First-principles data

melt-quenched amorphous InGaZnO4 (quench rate 270 K/ps), O atom (bonded to 1 In, 1 Ga and 2 Zn; 3.97 Å from the defect) at an O vacancy holding one H (charge -1; as H on metal; the missing O was bonded to 1 In, 1 Ga and 2 Zn; nearest metals Zn at 1.7 Å, Zn at 1.8 Å, Ga at 1.8 Å, In at 2.6 Å and Zn at 3.3 Å) / HSE06 on r2SCAN geometries (remark: such values missed their lab check; a learned potential made the glass; it may ionize in a larger cell; metals trap two of the electrons, and in HSE06 such forms are almost never as stable as charge +1) / quadrupole coupling C_Q of ¹⁷O: 3.09 MHz
amorphous In2O3, O atom (bonded to 4 In; 3.83 Å from the defect) at interstitial H (charge -1; as a hydroxyl; nearest metals In at 2.2 Å, In at 2.4 Å, In at 2.5 Å, In at 3.0 Å and In at 3.4 Å) / r2SCAN (remark: such values missed their lab check; a learned potential made the glass; it may ionize in a larger cell; metals trap two of the electrons, and in HSE06 such forms are almost never as stable as charge +1; the sign means little, as η is near 1) / quadrupole coupling C_Q of ¹⁷O: -2.21 MHz / field-gradient asymmetry η: 0.94
amorphous InGaZnO_x (In/Ga/Zn molar ratio 3/1/2), O atom (bonded to 3 In; 3.57 Å from the defect) at an O vacancy holding one H (charge -1; as H on metal; the missing O was bonded to 2 In and 1 Ga; nearest metals In at 2.0 Å, In at 2.3 Å, Ga at 2.4 Å, Ga at 3.0 Å and Zn at 3.5 Å) / HSE06 on r2SCAN geometries (remark: such values missed their lab check; a learned potential made the glass; metals trap two of the electrons, and in HSE06 such forms are almost never as stable as charge +1) / quadrupole coupling C_Q of ¹⁷O: 6.12 MHz
amorphous InGaZnO_x (In/Ga/Zn molar ratio 2/1/2), O atom (bonded to 2 In, 1 Ga and 1 Zn at 1.87 to 2.35 Å), defect-free quenched configuration #4 / r2SCAN (remark: such values missed their lab check; a learned potential made the glass) / quadrupole coupling C_Q of ¹⁷O: -3.41 MHz / field-gradient asymmetry η: 0.78